Simulation summary

A neutral In antisite on the Sc site (In_Sc) (site 2 of 3) in yttrium scandium indium nitride (YSc6InN8) (Cmmm) (32-atom cell) was studied in DFT-HSE06, where its calculated largest gap near EF equals 1.689 eV and its calculated occupied-unoccupied gap equals 1.689 eV.